Simulation summary

Crystal, Case, Method, Remark, Length of the newly formed Ga–Cl bond in the product [Å]
clean In0.5Ga0.5As(110), "etch step *GaCl + HCl(g) → *GaCl-Cl + H (on 1 As), where Cl is shared with In (HCl splitting its H-Cl bond; once the site has reacted with 1 HCl), 1.46 nm² cell", r2SCAN+rVV10, the alloy is an ordered stand-in, 2.51